Simulation summary

| Crystal | Symmetry | System | Theory | Result | expt. |
|---|---|---|---|---|---|
| δ′-dititanium nitride | No. 141 | (101) surface | r²SCAN | E<sub>surf</sub> 2.62 J/m2 | - |
| Ag<sub>2</sub>Te<sub>3</sub> | No. 43 | - | r2SCAN+rVV10 | principal plasma energy ratio ħω_p,mid/ħω_p,max 0.81; flat-surface solar absorptance 43 %; visible light transmittance of a film 200 nm thick 0.00 %; −ε′/ε″ (555 nm) 0.25; R(555 nm) 51 %; reflectance contrast between polarisations at 555 nm 39 points | - |
| orthorhombic SnPd | - | - | r²SCAN | calculated E<sub>g</sub> 0.00 eV | band gap 0 eV (B31, a metal, no gap) |
| Y<sub>3</sub>Si<sub>5</sub> | No. 190 | - | r²SCAN | K<sub>0</sub> 88 GPa | - |
| B1 scandium antimonide | - | - | r²SCAN | K<sub>0</sub> 71 GPa | bulk modulus 58 GPa |
| HgCd4Te5 | I-4 | temperature: 300 | r2SCAN+rVV10 | c-axis phonon thermal conductivity κ<sub>ph</sub> at T = 300 K (Boltzmann transport equation, r²SCAN meta-GGA) 1.31 W m⁻¹ K⁻¹ | - |
| cubic NbSrO<sub>3</sub> | - | - | r²SCAN | transparency bandwidth above the lowest plasmon energy 0.51 eV; photon-energy span of the hyperbolic band 0.00 eV; chroma C* 86; CIE L* 67; a* value 47; b* color value (+ yellow, − blue) 72 | - |
| nickel selenate | No. 63 | - | r2SCAN+U | net magnetization 0.00 Bohr magnetons per atom | - |
| wurtzite-derived zinc antimony nitride | - | - | r²SCAN | ρ 6.32 g cm⁻³; E<sub>hull</sub> (compound itself excluded from the hull) 64 meV/atom; cohesive energy per atom 3.29 eV per atom | - |
| ZrY<sub>4</sub>Si<sub>3</sub> | No. 162 | - | r²SCAN | calculated E<sub>g</sub> 0.00 eV | - |
| AlFeSi | No. 64 | - | r²SCAN | maximum on-site magnetic moment 1.66 μB; magnetisation μ<sub>0M</sub> 0.00 T; modulus of the electron spin polarization P(E<sub>F</sub>) 0.00 %; energy by which FM order is favored over the best competing order -50 meV per magnetic atom | - |
| Ir<sub>4</sub>RhLa<sub>8</sub> | No. 166 | - | r²SCAN | ρ 8.04 g cm⁻³; E<sub>hull</sub> (compound itself excluded from the hull) 25 meV/atom; cohesive energy per atom 5.72 eV per atom; DOS(E<sub>F</sub>) 0.71 per eV per atom | - |
| AlIn<sub>3</sub>Sb<sub>4</sub> | No. 215 | - | HSE06 | calculated E<sub>g</sub> 0.84 eV | - |
| CsSbTeO6 | Imma | - | HSE06 | maximum directional lattice thermal conductivity κ<sub>lat</sub> at T = 300 K (BTE with HSE06 force constants) 7.01 W m⁻¹ K⁻¹ | - |
| Ru<sub>2</sub>CaAs<sub>2</sub> | No. 139 | - | r2SCAN+rVV10 | current spin polarization P (majority minus minority) 0.00 %; rms Fermi velocity 6.19 10⁵ m/s; minimum directional plasma frequency 3.48 eV; resistivity × mean free path (ρλ) 20.4 10⁻¹⁶ Ω m²; best-axis resistivity scaling figure of merit ρ<sub>0</sub> × λ 15.1 10⁻¹⁶ Ω m²; resistivity scaling figure of merit ρ<sub>0</sub> × λ (worst axis) 24.7 10⁻¹⁶ Ω m² | - |
| SnRuMg<sub>2</sub> | No. 194 | - | r²SCAN | calculated E<sub>g</sub> 0.00 eV | - |
| Nd(HCO<sub>2</sub>)(SO<sub>4</sub>)·H<sub>2</sub>O | No. 76 | - | r2SCAN+rVV10 | shear modulus 27 GPa; Young modulus 68 GPa | - |
| ZnCu<sub>2</sub>SiTe<sub>2</sub>S<sub>2</sub> | No. 42 | temperature: 300 | Boltzmann equation in PET-MAD, on a structure that the potential relaxed and DFT didn't | wave-like tunneling fraction of κ<sub>L</sub> at 300 K from the Boltzmann transport equation with a machine learning potential 1.35 %; fractional four-phonon scattering rate Γ<sub>4</sub>/Γ<sub>tot</sub> of heat-carrying phonons at 300 K from the Boltzmann transport equation (BTE) using an ML interatomic potential 13.8 %; MFP below which phonons contribute 50% of κ<sub>lat</sub> at 300 K (ML potential, BTE) 114.0 nm; a-axis lattice thermal conductivity at 300 K (BTE, machine-learned potential) 5.28 W m⁻¹ K⁻¹; phononic thermal conductivity κ<sub>ph</sub> parallel to the crystallographic b axis at 300 K from the BTE with a machine learning potential (MLP) 6.15 W m⁻¹ K⁻¹; c-axis phonon thermal conductivity κ<sub>ph</sub> at T = 300 K (Boltzmann transport equation, MLFF) 5.29 W m⁻¹ K⁻¹ | - |
| AlTi<sub>4</sub>C<sub>2</sub> | No. 63 | - | PBEsol | formation energy -0.66 eV per atom | - |
| Ag<sub>3</sub>Sb | No. 59 | - | r²SCAN | rms Fermi velocity 6.38 10⁵ m/s; plasma energy along the a direction 3.64 eV; plasma frequency ω<sub>p</sub> along b 3.23 eV; c-axis plasma energy ħω_p 3.02 eV | - |
| arsenopyrite-type RuSbTe | P21/c | - | r2SCAN+rVV10 | net magnetization 0.00 Bohr magnetons per atom | - |
| AlNiGd | No. 189 | (21-31) surface | r²SCAN | E<sub>surf</sub> 1.46 J/m2 | - |
| Zn<sub>4</sub>B<sub>6</sub>O<sub>13</sub> | No. 217 | - | HSE06 | calculated direct gap E<sub>g</sub>^dir 5.65 eV | band gap 5.8 eV |
| Al<sub>2</sub>CoFe<sub>4</sub> | No. 139 | - | PBEsol | smallest principal value of the phonon-limited resistivity tensor at 300 K 25.86 μΩ cm; average transport spin polarization P (phonon scattering only) -21 %; magnitude of the average transport spin polarization (electron–phonon scattering only) 21 %; largest phonon-limited transport spin polarisation along any direction 29 % | - |